First-principles data

amorphous In-Ga-Zn oxide (In:Ga:Zn = 2:1:1), O atom (bonded to 4 In; 2.73 Å from the defect) at an O vacancy (charge 0; the missing O was bonded to 3 In and 1 Zn; nearest metals Zn at 1.8 Å, In at 1.9 Å, In at 2.1 Å, In at 2.2 Å and In at 3.6 Å) | r²SCAN (remark: such values missed their lab check; a learned potential made the glass; includes a lasting rearrangement of the glass) | C_Q(¹⁷O) 4.18 MHz | EFG tensor asymmetry 0.88
amorphous InGaZnO4 (cooled at 270 K/ps), O atom (bonded to 2 In and 2 Zn; 3.63 Å from the defect) at an O vacancy (charge 0; the missing O was bonded to 2 In, 1 Ga and 1 Zn; nearest metals Ga at 1.5 Å, Zn at 2.2 Å, In at 2.3 Å, In at 2.8 Å and Ga at 3.3 Å) | r²SCAN (remark: such values missed their lab check; a learned potential made the glass) | C_Q(¹⁷O) -3.16 MHz | EFG tensor asymmetry 0.19